Calculated properties

- ScPd12Sn3 [P4/mmm]: PBEsol+DMFT largest persistent d-electron local moment in the paramagnet 0.006 μ_B, instantaneous d-shell moment (maximum over sites) 0.656 μ_B
- Pb5CdS6 [C2/m], (010) surface, 18.5 Å film: DFT (LDA) ionization potential (IP) 4.68 eV
- Ir7Nb [Fm-3m], Ag(Ir) (next to 12 Ir), 1 in 28: DFT (r2SCAN) mean density of states in a window of roughly ±0.4 eV centred on EF 0.690 states/eV per atom
- InSn(11-20) slab [P-6m2], 14.6 Å film: hybrid DFT (HSE06) (remark: doubtful: it includes the strain energy of another functional's geometry) specific surface energy 0.38 J/m2
- Cs4IrOS3 [P1]: DFT (r2SCAN) (remark: not the ground state) calculated energy gap 0.49 eV
- Sr2Au4Ge3Sb [C222], Ca substituting for Sr, 1 in 6: SOGGA (remark: doubtful: it includes the strain energy of another functional's geometry) substitution energy E_sub 0.30 eV
- C3N4Ti4V3 [R3m]: DFT (r2SCAN) (remark: doubtful: the cells may be in different spin or electronic states, so their differences needn't come from the stated change) mean density of states in a window of roughly ±0.4 eV centred on EF 0.486 states/eV per atom
- Cd3HgMgSeTe4 [Cm]: hybrid DFT (HSE06) mean nearest-neighbour (NN) distance of cadmium for a coordination number of 4 2.808 angstrom, mean nearest-neighbour (NN) distance of magnesium for a coordination number of 4 2.790 angstrom
- Co2In4La3 [P3], La(Co)× (6-fold site), 27-atom cell: DFT (r2SCAN) mean density of states in a window of roughly ±0.4 eV centred on EF 0.747 states/eV per atom
- Ni3AgCo2Sn2 [Pm]: DFT (r2SCAN) (remark: doubtful) V/N 13.8 Å³/atom
- CaZnSi [P63/mmc]: DFT-PBEsol calculated energy gap 0.00 eV
- hR24-tungsten triboride [R-3m], C(B), 1 in 24: hybrid DFT (HSE06) mean density of states in a window of roughly ±0.4 eV centred on EF 0.099 states/eV per atom
- Sc2MnTiO6 [R3], Cr substituting for Mn, 1 in 4: DFT (r2SCAN) cell length a 5.235 angstrom, c 14.07 angstrom, average distance from the dopant site to its 3 nearest neighbors 2.037 angstrom, atomic volume change ΔΩ/Ω0 -0.884 %
- Bi6O8ICl [I4/mmm]: hybrid DFT (HSE06) (remark: doubtful: the cells may differ in a second way, such as a distortion that only some of them made, so their differences needn't come from the stated change) calculated energy gap 2.20 eV
- HfSe3 (hafnium triselenide) [P21/m], Au(Hf), 1 in 8: optB88-vdW (remark: doubtful: it includes the strain energy of another functional's geometry) substitution energy E_sub 5.49 eV
- Cd5SeTe5Zn [Cm], P(Te) (site 1 of 5), 1 in 15: DFT (r2SCAN) substitution energy E_sub 1.54 eV